DFT-r2SCAN gives marcasite-type ruthenium dinitride an avg. Bader charge (Ru) of 1.22 e and an avg. Bader charge (N) of -0.61 e.
DFT-r2SCAN predicts that Sr2EuV2O8 in R-3m has an avg. Bader charge (Sr) of 1.65 e, an avg. Bader charge (Eu) of 1.75 e, an avg. Bader charge (V) of 2.22 e and an avg. Bader charge (O) of -1.19 e.
DFT-r2SCAN gives TmPd2Ge in Pnma an avg. Bader charge (Tm) of 1.70 e, an avg. Bader charge (Pd) of -0.78 e and an avg. Bader charge (Ge) of -0.15 e.
DFT-r2SCAN gives Sr2Zn2In in C2/c an avg. Bader charge (Sr) of 1.28 e, an avg. Bader charge (Zn) of -0.80 e and an avg. Bader charge (In) of -0.98 e.